Calculated properties

CsTlThCl6 (F-43m) | r2SCAN+rVV10 | volume 31.6 Å³/atom
CaF2 (Fm-3m) | r2SCAN | density 3.22 g/cm³ | energy above competing phases -1389 meV/atom | cohesive energy 5.53 eV/atom; vs observed: density = 3.18 g/cm³ (cubic, 293 K), cohesive energy = 5.36 eV per atom (heats of formation)